Simulation summary

Calculations on tetragonal AlW2Nb3 (P4/mmm, No. 123) with r2SCAN meta-GGA yield a ρ_calc of 11.06 g/cm³, a nearest-neighbor distance averaged over all atoms of 2.781 Å, an a of 3.300 Å, a unit cell dimension c of 9.278 Å and a mean Nb-site bond distance (CN = 14) of 2.985 Å.
With DFT (PBEsol), we obtain for Ga3SeP2 (Immm) a ρ_calc of 5.555 g/cm³, a nearest-neighbor distance averaged over all atoms of 2.536 Å, an a of 3.665 Å, a unit cell dimension b of 5.155 Å, a unit cell dimension c of 11.08 Å and a mean Ga-site bond distance (CN = 6) of 2.596 Å.
Calculations on Ni5Al3 (Cmmm) with DFT (PBEsol) yield a ρ_calc of 6.860 g/cm³, a nearest-neighbor distance averaged over all atoms of 2.456 Å, an a of 5.235 Å, a unit cell dimension b of 10.39 Å, a unit cell dimension c of 3.333 Å and a mean first-shell distance ⟨R⟩ for the Ni site of 2.596 Å. Experimentally, it has a density of 6.7 g/cm³.
With r2SCAN meta-GGA, we obtain for monoclinic ordered Mg0.25Zn1.75SO (Cm, No. 8) a ρ_calc of 4.543 g/cm³, a nearest-neighbor distance averaged over all atoms of 2.069 Å, an a of 12.08 Å, a unit cell dimension b of 7.082 Å, a unit cell dimension c of 5.762 Å and a conventional unit cell angle β of 90.46 deg.